At the r2SCAN level, copper iron selenide (space group #122) shows a hole effective mass in the heaviest direction of 1.40 m_e, a VB1–VB2 splitting at the VBM of 0.09 eV, a smallest vertical gap to the next band up among states near the conduction band edge of 0.06 eV and a smallest energy separation to the next band among states near the valence band maximum of 0.01 eV.
According to r2SCAN, cesium lithium manganese sulfide (CsLiMnS2) (space group #119) has a hole effective mass in the heaviest direction of 1.44 m_e, a VB1–VB2 splitting at the VBM of 0.68 eV, a smallest vertical gap to the next band up among states near the conduction band edge of 0.00 eV and a smallest energy separation to the next band among states near the valence band maximum of 0.55 eV.
At the r2SCAN+rVV10 level, 2H-PbI2 (space group P-3m1) shows a hole effective mass in the heaviest direction of 1.21 m_e, a VB1–VB2 splitting at the VBM of 0.80 eV, a smallest vertical gap to the next band up among states near the conduction band edge of 0.80 eV, a smallest energy separation to the next band among states near the valence band maximum of 0.68 eV and an electron effective mass averaged in the layer plane of 0.27 m_e.
At the r2SCAN level, trirutile Al2TeO6 shows a hole effective mass in the heaviest direction of 1.78 m_e, a VB1–VB2 splitting at the VBM of 0.84 eV, a smallest vertical gap to the next band up among states near the conduction band edge of 0.75 eV, a smallest energy separation to the next band among states near the valence band maximum of 0.50 eV, an energy separation between the CBM and the opposite-spin conduction band edge of 0.00 eV and an energy separation between the VBM and the opposite-spin valence band edge of 0.00 eV.
According to r2SCAN, Ba2ZrPoO6 (space group #148) has a hole effective mass in the heaviest direction of 0.59 m_e, a VB1–VB2 splitting at the VBM of 1.91 eV, a smallest vertical gap to the next band up among states near the conduction band edge of 0.31 eV and a smallest energy separation to the next band among states near the valence band maximum of 1.60 eV.
At the r2SCAN+rVV10 level, Zn2GaPS2 (space group #44) shows a hole effective mass in the heaviest direction of 1.67 m_e, a VB1–VB2 splitting at the VBM of 0.06 eV, a minimum vertical separation between the two lowest conduction bands near the CBM of 0.94 eV and a smallest energy separation to the next band among states near the valence band maximum of 0.01 eV.
At the r2SCAN+rVV10 level, AlS (space group R3m) shows a hole effective mass in the heaviest direction of 5.27 m_e, a VB1–VB2 splitting at the VBM of 1.76 eV, a smallest vertical gap to the next band up among states near the conduction band edge of 1.56 eV and a smallest energy separation to the next band among states near the valence band maximum of 1.68 eV.
At the r2SCAN+rVV10 level, HgZnS2 (space group Pmc21) shows a hole effective mass in the heaviest direction of 1.57 m_e, a VB1–VB2 splitting at the VBM of 0.13 eV, a smallest vertical gap to the next band up among states near the conduction band edge of 1.17 eV, a smallest energy separation to the next band among states near the valence band maximum of 0.04 eV and an average effective mass of the heavier carrier of 0.67 m_e.
At the r2SCAN+rVV10 level, Rb4BaAs2Se (space group #140) (remark: or more) shows a hole effective mass in the heaviest direction of 50 m_e.
At the r2SCAN+rVV10 level, barium thorium bromide (BaThBr6) (space group #51) shows a hole effective mass in the heaviest direction of 7.58 m_e, a VB1–VB2 splitting at the VBM of 0.06 eV, a smallest vertical gap to the next band up among states near the conduction band edge of 0.00 eV, a smallest energy separation to the next band among states near the valence band maximum of 0.00 eV and a mean in-plane effective mass of holes m_h* of 3.15 m_e.
At the r2SCAN+rVV10 level, GeTe (space group Pnma) shows a hole effective mass in the heaviest direction of 1.08 m_e, a VB1–VB2 splitting at the VBM of 0.44 eV, a smallest vertical gap to the next band up among states near the conduction band edge of 1.31 eV, a smallest energy separation to the next band among states near the valence band maximum of 0.24 eV and an average effective mass of the heavier carrier of 0.27 m_e. Experimentally, GeTe (R3m) has a hole mass of 0.3 m_e (2e+20 carriers per cm³, density-of-states).
At the r2SCAN+rVV10 level, SrLu2Po4 (space group #10) shows a hole effective mass in the heaviest direction of 1.07 m_e, a VB1–VB2 splitting at the VBM of 0.04 eV, a smallest vertical gap to the next band up among states near the conduction band edge of 1.18 eV and a smallest energy separation to the next band among states near the valence band maximum of 0.00 eV.
At the r2SCAN+rVV10 level, hexagonal gallium(II) sulfide shows a hole effective mass in the heaviest direction of 2.49 m_e, a VB1–VB2 splitting at the VBM of 1.39 eV, a smallest vertical gap to the next band up among states near the conduction band edge of 0.23 eV, a smallest energy separation to the next band among states near the valence band maximum of 1.01 eV and an electron effective mass averaged in the layer plane of 0.48 m_e.
At the r2SCAN+rVV10 level, thallium silver selenide (TlAgSe) (space group #62) shows a hole effective mass in the heaviest direction of 0.84 m_e, a VB1–VB2 splitting at the VBM of 0.28 eV, a smallest vertical gap to the next band up among states near the conduction band edge of 0.00 eV, a smallest energy separation to the next band among states near the valence band maximum of 0.00 eV, an average effective mass of the heavier carrier of 0.62 m_e and an e–h directional contrast of 1.6.
According to r2SCAN, indium sulfide bromide (space group #160) has a hole effective mass in the heaviest direction of 3.19 m_e, a VB1–VB2 splitting at the VBM of 0.33 eV, a smallest vertical gap to the next band up among states near the conduction band edge of 2.79 eV, a smallest energy separation to the next band among states near the valence band maximum of 0.00 eV and a ⟨m_h*⟩ parallel to the layers (r²SCAN) of 3.19 m_e.
At the r2SCAN+rVV10 level, vacancy-ordered double perovskite rubidium hexabromoplatinate (space group #225) shows a hole effective mass in the heaviest direction of 1.44 m_e, a VB1–VB2 splitting at the VBM of 0.00 eV, a smallest vertical gap to the next band up among states near the conduction band edge of 1.08 eV, a smallest energy separation to the next band among states near the valence band maximum of 0.00 eV, a maximum electron or hole effective mass over all directions of 1.44 m_e and a DOS effective mass (electron or hole, whichever is larger) of 5.67 m_e.
At the r2SCAN level, AgHg2SbI2 (space group #122) shows a hole effective mass in the heaviest direction of 1.33 m_e, a VB1–VB2 splitting at the VBM of 0.41 eV, a smallest vertical gap to the next band up among states near the conduction band edge of 2.47 eV, a smallest energy separation to the next band among states near the valence band maximum of 0.34 eV, an energy separation between the CBM and the opposite-spin conduction band edge of 0.00 eV and an energy separation between the VBM and the opposite-spin valence band edge of 0.00 eV.
At the r2SCAN+rVV10 level, Bi2O2ICl (space group P4mm) (remark: or more) shows a hole effective mass in the heaviest direction of 50 m_e.
At the r2SCAN+rVV10 level, 4H-tin(IV) sulfide shows a hole effective mass in the heaviest direction of 3.66 m_e, a VB1–VB2 splitting at the VBM of 0.48 eV, a smallest vertical gap to the next band up among states near the conduction band edge of 0.31 eV, a smallest energy separation to the next band among states near the valence band maximum of 0.02 eV and a complexity factor N_v*K* for holes of 9.8.
At the r2SCAN+rVV10 level, Sr2GaN2I (space group R-3m) (remark: or more) shows a hole effective mass in the heaviest direction of 50 m_e.
According to r2SCAN+rVV10, K4BaP2Se (space group #140) (remark: or more) has a hole effective mass in the heaviest direction of 50 m_e.
At the r2SCAN+rVV10 level, thallium barium bismuth sulfide (TlBa2BiS4) (space group #13) shows a hole effective mass in the heaviest direction of 4.91 m_e, a VB1–VB2 splitting at the VBM of 0.28 eV, a smallest vertical gap to the next band up among states near the conduction band edge of 0.00 eV, a smallest energy separation to the next band among states near the valence band maximum of 0.06 eV and an average effective mass of the heavier carrier of 0.51 m_e.
At the r2SCAN+rVV10 level, cesium copper telluride (CsCuTe) (space group #194) shows a hole effective mass in the heaviest direction of 7.28 m_e, a VB1–VB2 splitting at the VBM of 0.00 eV, a smallest vertical gap to the next band up among states near the conduction band edge of 0.47 eV and a smallest energy separation to the next band among states near the valence band maximum of 0.00 eV.
At the r2SCAN level, hafnium disulphide (space group #166) shows a hole effective mass in the heaviest direction of 4.84 m_e, a valence-band DOS effective mass of 1.83 m_e, a VB1–VB2 splitting at the VBM of 0.00 eV and a smallest energy separation to the next band among states near the valence band maximum of 0.00 eV.